Calculated properties

Within PET-OMat-S (machine-learned potential), Li8WSe3O16 (space group P2) is found to have a cell volume per atom of 10.4 Å³ per atom. Al5As4P (space group I-4) was studied in GFN1-xTB (tight binding), where its cell volume per atom equals 21.6 Å³ per atom. Within HSE06@PBE, Al4GaNP4 (space group Imm2) (-1% uniaxial strain along [001]) is found to have a theoretical electronic band gap of 1.35 eV. Within WC, YbPt (space group Pm-3m) (+2.4% biaxial strain in the (111) plane, other dimensions held) (remark: doubtful: the average over energy may be far from the value at the Fermi level itself, and can even change the other way) is found to have an electronic density of states near the Fermi level (within about 0.2 eV) of 10.92 states/eV per atom. Within MS-B86bl, the Ta-V-Pt compound Ta5VPt2 (space group P-4m2) is found to have an electronic density of states near the Fermi level (within about 0.2 eV) of 1.002 states/eV per atom, an electron spin polarization in an energy window around EF of 25.15 % and a highest spin moment of any atom of 1.100 Bohr magnetons. Within PET-MAD-S 1.6 (machine-learned potential), hafnium zirconium nitride (Hf2ZrN) (space group Cmmm) is found to have a cell volume per atom of 17.5 Å³ per atom. Within DFT-r2SCAN, the Ag-Pd-Sn compound Ag5Pd5Sn2 (space group Pmm2) (Pmm2 order with 17% unlike pairs) is found to have an electronic density of states near the Fermi level (within about 0.4 eV) of 0.377 states/eV per atom and an energy difference ΔE with respect to the Pmmm arrangement having 67% dissimilar-atom pairs of 18.75 meV per atom. Na4SrTe2F2 (space group P4/mmm) (at 1 GPa) was studied in r2SCAN+D3(BJ), where its lattice parameter along the a axis equals 4.513 Å, its unit cell dimension c equals 12.02 Å, its theoretical density equals 3.206 g cm⁻³, its mean nearest-neighbour (NN) spacing equals 2.580 Å, its shortest Sr–neighbor distance in the first coordination shell equals 3.191 Å and its longest Sr bond length in the first coordination shell equals 3.191 Å.